Computed values

Task: estimate the GGA-PBE result for Ga substituting for Ge (site 2 of 3) in Ge3Si3N8 (space group Cc) (1 in 6).
Answer: lattice constant a 8.093 Å, lattice constant b 13.98 Å, lattice constant c 5.807 Å, mean distance from the doped site to its 4 nearest neighbours 1.896 Å and change in volume per atom 0.819 %

Q: What does r²SCAN give for cubic Ru2NbTi (space group Fm-3m)?
A: The lattice constant a is 6.233 Å, the density is 9.408 g/cm³, the mean distance to the nearest neighbour is 2.699 Å and the shortest distance between two atoms is 2.699 Å.

Q: What does PBE+D3(BJ) give for InAlSSe (space group Pm)?
A: The formation energy is -0.6 eV/atom.

Q: What does PBE+D3(BJ) give for a 2D sheet of tetragonal CoSe (space group P4/nmm) (2-layer stack)?
A: The mean distance to the nearest neighbour is 2.304 Å, the height between the outermost atoms is 8.213 Å and the mean spacing of the layers is 5.312 Å.

Q: What does GGA-PBEsol give for monoclinic Nb2Ta2YLa3O16 (space group C2)?
A: The electron effective mass is 2.82 m_e.

Task: estimate the r²SCAN result for a (010)-oriented surface of monoclinic BaSe2 (space group C2/c) (4.8 Å thick film).
Answer: ionization potential 5.5 eV

Q: What does r²SCAN give for a lead atom occupying an indium lattice site (Pb_In) (site 1 of 2) in monoclinic In3Sc4N7 (space group C2/m) (8.33% Pb-doped)?
A: The lattice constant a is 10.27 Å, the lattice constant b is 4.581 Å, the lattice constant c is 7.252 Å, the mean distance from the doped site to its 6 nearest neighbours is 2.409 Å and the change in volume per atom is 1.075 %.

Task: estimate the GGA-PBEsol result for a silver atom occupying a platinum lattice site (Ag_Pt) in Cu3Au-type Pt3Ti (1 out of 24).
Answer: substitution energy 1.4 eV